Simulation summary

trigonal hafnium zirconium nitride HfZrN (P3m1, No. 156) / r2SCAN / energy of formation: -1.36 eV/atom
orthorhombic Rb$_{3}$TaS$_{2}$Se$_{2}$ (Fmm2, No. 42) / LAK / energy of formation: -1.45 eV/atom
monoclinic tantalum titanium phosphide TaTiP$_{2}$ (Pc, No. 7) / SOGGA (remark: doubtful: it includes the strain energy of another functional's geometry) / energy of formation: -1.07 eV/atom
orthorhombic Ru-Ni-Cu compound RuNi$_{5}$Cu$_{2}$ (Immm, No. 71) / r2SCAN / energy of formation: 0.10 eV/atom
monoclinic Sc-Ag-Zn compound ScAg$_{8}$Zn$_{2}$ (C2/m, No. 12) / r2SCAN+SOC (remark: doubtful: it includes the strain energy of another functional's geometry) / energy of formation: -0.08 eV/atom
hexagonal Cr-Mo-Pt compound CrMoPt$_{6}$ (P-6m2, No. 187) / vdW-DF-C09 / energy of formation: -0.22 eV/atom
monoclinic calcium aluminum oxide CaAl$_{2}$O$_{4}$ (P2$_{1}$/m, No. 11) / WC (remark: doubtful: it includes the strain energy of another functional's geometry) / energy of formation: -3.11 eV/atom; vs lab value: CaAl2O4 (P21/c): formation enthalpy = -2326.3 kJ/mol (298.15 K)
monoclinic titanium aluminum vanadium carbide TiAlV$_{2}$C$_{4}$ (C2/m, No. 12) / LDA (remark: doubtful: it includes the strain energy of another functional's geometry) / energy of formation: -0.42 eV/atom
monoclinic LiSeAsS (Cm, No. 8) / MACE-MPA-0 (machine-learned potential) / energy of formation: -0.61 eV/atom
Sr3CaZn2 (P4mm) / r2SCAN / energy of formation: -0.13 eV/atom
tetragonal Rh-Ni compound RhNi$_{4}$ (I4/m, No. 87) / PBEsol / energy of formation: 0.02 eV/atom
MgPbSe2 (R3m) / HSE06 / energy of formation: -0.91 eV/atom
monoclinic SrTlO$_{2}$Br (P2$_{1}$/m, No. 11) / r2SCAN / energy of formation: -1.79 eV/atom
orthorhombic zinc tantalum niobium fluoride Zn$_{3}$TaNb$_{2}$F$_{18}$ (Immm, No. 71) / PBEsol / energy of formation: -2.68 eV/atom
orthorhombic ordered Mg$_{0.5}$Zn$_{0.5}$Ag$_{2}$SiS$_{4}$ (Amm2, No. 38) / PET-MAD-S 1.6 (machine-learned potential) / energy of formation: -0.70 eV/atom
triclinic B$_{5}$P$_{2}$AsBiSb (P1, No. 1) / PBEsol / energy of formation: 0.11 eV/atom
Ru3Ir2NiAl2 (P4/mmm) / MS1 (remark: doubtful: it includes the strain energy of another functional's geometry) / energy of formation: -0.31 eV/atom
monoclinic Ca-Ru-Cu-Zn compound Ca$_{2}$RuCuZn$_{6}$ (C2/m, No. 12) / PBEsol / energy of formation: -0.08 eV/atom
orthorhombic Rh-Al compound Rh$_{5}$Al (Cmmm, No. 65) / LDA (remark: doubtful: it includes the strain energy of another functional's geometry) / energy of formation: -0.29 eV/atom
orthorhombic La-Ir-Al compound LaIrAl$_{2}$ (Cmcm, No. 63) / r2SCAN / energy of formation: -0.90 eV/atom
monoclinic Ba$_{2}$Zn$_{2}$PAsO (Cm, No. 8) / PBEsol / energy of formation: -1.23 eV/atom
monoclinic niobium sulfide Nb$_{2}$S (C2/m, No. 12) / r2SCAN+SOC (remark: doubtful: it includes the strain energy of another functional's geometry) / energy of formation: -0.80 eV/atom
cubic rubidium chromium fluoride Rb$_{3}$CrF$_{6}$ (Fm-3m, No. 225) / HSE06 / energy of formation: -3.00 eV/atom
orthorhombic titanium tantalum silicide TiTa$_{2}$Si$_{6}$ (C222, No. 21) / r2SCAN / energy of formation: -0.49 eV/atom
pyrite PdSe$_{2}$ / vdW-DF-cx (remark: doubtful: it includes the strain energy of another functional's geometry) / energy of formation: -0.27 eV/atom
monoclinic PtTa$_{2}$Te$_{2}$Se$_{4}$ (C2/m, No. 12) / optPBE-vdW (remark: doubtful: it includes the strain energy of another functional's geometry) / energy of formation: -0.54 eV/atom
monoclinic Sr-Pt-Zn compound Sr$_{2}$PtZn (P2$_{1}$/m, No. 11) / r2SCAN+SOC / energy of formation: -0.62 eV/atom
monoclinic ordered Al$_{0.4}$Ga$_{0.6}$P$_{0.4}$As$_{0.6}$ (Cm, No. 8) / PBEsol / energy of formation: -0.40 eV/atom
monoclinic Ti$_{10}$B$_{3}$C$_{3}$Si$_{4}$ (P2/m, No. 10) / PBEsol / energy of formation: -0.72 eV/atom
orthorhombic zirconium aluminum selenide Zr$_{3}$AlSe (Cmcm, No. 63) / HSE06 / energy of formation: -0.79 eV/atom
monoclinic Fe-Ni-Al compound FeNi$_{4}$Al (C2/m, No. 12) / PBEsol / energy of formation: -0.24 eV/atom
tetragonal Cu-Al compound Cu$_{8}$Al (I4/mmm, No. 139) / r2SCAN / energy of formation: -0.09 eV/atom